Q: What does transition-state theory on RPBE with PBEsol's prefactor give for a single Nb atom adsorbed at the B step edge (triangular microfacet) of Ru(0001) (remark: the same calculation in r2SCAN+rVV10 missed its lab check on barriers)?
A: The edge-diffusion jump rate per path along the base of the step at 25 °C is 7100 s⁻¹, the edge-diffusion jump rate per path along the base of the step at 100 °C is 360000 s⁻¹, the edge-diffusion jump rate per path along the base of the step at 250 °C is 3.2e+07 s⁻¹ and the edge-diffusion jump rate per path along the base of the step at 400 °C is 3.8e+08 s⁻¹.

Q: What does transition-state theory on PBEsol with r²SCAN+rVV10's prefactor give for a stepped Au(100) surface with a single Cu adatom at a close-packed step (remark: the same calculation in r2SCAN+rVV10 missed its lab check on barriers)?
A: The edge-diffusion jump rate per path along the base of the step at 25 °C is 450 s⁻¹, the edge-diffusion jump rate per path along the base of the step at 100 °C is 47000 s⁻¹, the edge-diffusion jump rate per path along the base of the step at 250 °C is 9.3e+06 s⁻¹ and the edge-diffusion jump rate per path along the base of the step at 400 °C is 1.7e+08 s⁻¹.